Calculated properties

ScYZr₂ (Amm2) / r²SCAN / colour CIELAB (L*): 82 / colour CIELAB (a*): -1 / colour CIELAB (b*): 1 / colour CIELAB (C*): 1
Mg₁₃Sc₁₁ (Cmmm) / r²SCAN / energy of formation: -0.04 eV/atom